PBEsol predicts that ZrIn7S8 (space group Cm) (long dopant–dopant distance) (remark: doubtful: the reference from which the result counts may be unsound) has an E(pair) − E(isolated defects) of -0.315 eV. LDA gives Ca5H5BrCl9 (space group P1) (middle pair) (remark: doubtful: it includes the strain energy of another functional's geometry) an E(pair) − E(isolated defects) of 0.000 eV. BEEF-vdW gives Cd4AlZn7S12 (space group P3m1) (middle dopant–dopant configuration) (remark: doubtful: it includes the strain energy of another functional's geometry) an E(pair) − E(isolated defects) of 0.162 eV. OFR2 gives Al5SiAs2Sb4 (space group Cm) (far pair) (remark: doubtful: it includes the strain energy of another functional's geometry) an E(pair) − E(isolated defects) of -0.072 eV. HISS predicts that Hf5CdSi4 (space group P4/m) (middle dopant–dopant configuration) (remark: doubtful: it includes the strain energy of another functional's geometry) has an E(pair) − E(isolated defects) of -0.295 eV. optB88-vdW predicts that Mg4Pd9AuP4 (space group Cm) (far pair) (remark: doubtful: it includes the strain energy of another functional's geometry) has an E(pair) − E(isolated defects) of 0.667 eV. LDA predicts that In6Ga12As3Bi2Sb13 (space group Cm) (small pair separation) (remark: doubtful: it includes the strain energy of another functional's geometry) has an E(pair) − E(isolated defects) of -0.052 eV. PBEsol gives Pd8ON15 (space group P1) (middle dopant–dopant configuration) an E(pair) − E(isolated defects) of -0.012 eV.